[r2SCAN+SOC] Zr3TaN in Pm-3m, on the lattice of Ti3TaN: theoretical E_gap = 0.00 eV
[r2SCAN+D3(BJ)-ATM] Zr₃S₃Se₂Te in Cm, +1.5% biaxial strain in the (001) plane, other dimensions held: strain energy per atom = 4.816 meV/atom, mean in-plane stress (negative in compression) = 1.981 GPa
[LDA] RbYSSe in R3m: formation energy = -1.91 eV atom⁻¹
[SCAN] FeRu₃Al₄ in P4/mmm (remark: doubtful: it includes the strain energy of another functional's geometry): formation energy = -0.71 eV atom⁻¹